DFT results

Pt3NiO8 [R-3m], 2D sheet, 1 layer thick by DFT-PBEsol → electron affinity 6.39 eV
Mg5Ni [P4/mmm], (110) surface, 6.6 Å thick film by r2SCAN+rVV10 → surface energy 1.03 J/m2
Mg2SeTe [Cm], Cu(Mg) center (site 4 of 4), 1 of 16 replaced by DFT-r2SCAN → net spin moment of the cell 1 μB, largest spin moment on one atom 0.362 μB
CsBrF6 [R-3m], (11-20) surface, 14.4 Å thick film by PET-MAD-S 1.6 (machine-learned potential) → surface energy 0.13 J/m2
Mn2Zr2CGe2 [I4/mmm] by MACE-MPA-0 (machine-learned potential) → elastic constant C44 64.91 GPa, Poisson's ratio (Hill average) 0.232, longitudinal speed of sound in a polycrystal 5.648 km/s, transverse speed of sound in a polycrystal 3.337 km/s, elastic Debye temperature 449.7 K
SrIr2In2 [I4/mmm], (100) surface, 4.5 Å thick film by DFT-PBEsol → surface energy 1.08 J/m2
WRh5 [P-62m], (10-10) surface, 12.2 Å thick film by r2SCAN+D3(BJ)-ATM+SOC → density of states within about 0.2 eV of the Fermi level 1.225 states/eV per atom
Hf6Sb2As, (10-10) film, about 13 Å thick (on the ordered crystal's own axes) by DFT-PBEsol → work function 4.04 eV
Fe7Co2 [P-3m1] by optPBE-vdW → density of states within about 0.4 eV of the Fermi level 0.729 states/eV per atom, spin polarisation near the Fermi level -3.06 %, largest spin moment on one atom 2.587 μB
ScHfCoZn [P4mm], Zr(Hf) center, 25% Zr-doped by HSEsol → density of states within about 0.4 eV of the Fermi level 0.452 states/eV per atom, spin polarisation near the Fermi level 12.13 %
Nb7Au [P4/mmm], Ta(Nb) center (site 3 of 3), 1 of 28 replaced by SOGGA → substitution energy 0.00 eV
NaLi2LaP2 [P-3m1], (11-20) surface, 10.7 Å thick film by MS1 → electron affinity 2.48 eV
chalcopyrite ZnSnP2, Re(Zn) center, 1 of 8 replaced by DFT-HSE06 → substitution energy 2.45 eV
CsBi2F7 [Cmmm], (100) surface, 7.3 Å thick film by DFT-PBEsol → ionization potential 6.58 eV
Ti2Fe3Sb2 [R3m], Se(Sb) center (13-fold site), 1 of 8 replaced by DFT-r2SCAN → lattice constant a 4.288 Å, lattice constant c 20.62 Å, mean distance from the doped site to its 13 nearest neighbours 2.812 Å, change in volume per atom 6.094 %
VHfNbC3 [P3m1], (11-20) surface, 4.7 Å film by DFT-HSE06 → density of states within about 0.2 eV of the Fermi level 0.246 states/eV per atom
Mg4HfSnO8 [F-43m], neutral Vac(Mg) center, 28-atom supercell by DFT-HSE06 → calculated widest gap near the Fermi level 2.076 eV, calculated gap between filled and empty levels 1.375 eV, net spin moment of the cell 2 μB, largest spin moment on one atom 0.488 μB
Cu2Al5 [R-3m], neutral Vac(Cu) center, supercell size: 49 atoms, chemical potential limit: Al-rich by DFT-r2SCAN → formation energy 0.65 eV
YInV2O8 [I-4m2] by r2SCAN+D3(BJ)-ATM → calculated widest gap near the Fermi level 3.094 eV, calculated gap between filled and empty levels 3.094 eV
Ti4MoBi [C2/m], (100) surface, 14.3 Å thick film by DFT-HSE06 → calculated band gap 0.00 eV
Ca4Au5In [P4/mmm], neutral Vac(In) center, 40-atom supercell by optPBE-vdW → density of states within about 0.4 eV of the Fermi level 0.537 states/eV per atom
Hf2Cu3Ga [Fmmm], Ag(Cu) center (site 1 of 2), 8.33% Ag-doped by DFT-r2SCAN → lattice constant a 6.014 Å, lattice constant b 8.499 Å, lattice constant c 14.76 Å, mean distance from the doped site to its 3 nearest neighbours 2.534 Å, change in volume per atom 1.474 %
K2NaInAs2 [C2/c], neutral In(K) center, supercell size: 24 atoms, reference: pure elements by DFT-HSE06 (remark: doubtful: it includes the strain energy of another functional's geometry) → formation energy 1.39 eV
Y5Ru4Ni [P4/mmm] by DFT-HSE06 (remark: doubtful: it includes the strain energy of another functional's geometry) → formation energy -0.45 eV/atom